Crystal, Space group, System, Method, Result
Sn2Cd2S3Te, P4mm, on the lattice of Pb2Cd2S3Te, HSE06, computed Eg 0.00 eV
CuBi3O6, P2/m, -, r2SCAN, atomic volume 14.6 Å3/atom